Relaxed structures from a DFT study of the gas-phase insertion AlF3 + GeH2 → Al(GeH2F)F2

They can include metastable forms and fragments. Learned potentials proposed many of the starting structures.

A free molecule (1 Al, 3 F, 1 Ge and 2 H atoms, singlet), relaxed in ωB97X-D3(BJ):
7
pbc="F F F"
Al 1.134 0.844 -0.022
F 1.163 2.232 0.858
F 2.454 0.455 -0.927
F -1.832 -0.187 1.278
Ge -0.799 -0.662 -0.057
H -0.452 -2.139 0.189
H -1.668 -0.543 -1.32

An intermediate (1 Al, 3 F, 1 Ge and 2 H atoms, singlet), relaxed in ωB97X-D3(BJ):
7
pbc="F F F"
Al 0.462 0.371 -0.689
F 1.952 0.653 -0.053
F -0.838 1.085 0.23
F 0.208 0.477 -2.311
Ge -1.398 -0.788 0.984
H -0.156 -1.176 -0.204
H -0.229 -0.622 2.042

A free molecule (1 Al, 3 F, 1 Ge and 2 H atoms, singlet), relaxed in ωB97X-D3(BJ):
7
pbc="F F F"
Al 0.86 0.857 0.139
F 2.088 0.625 1.211
F 0.905 2.136 -0.899
F -0.75 0.588 0.845
Ge -0.514 -1.043 -0.46
H -0.796 -2.232 0.483
H -1.793 -0.931 -1.318
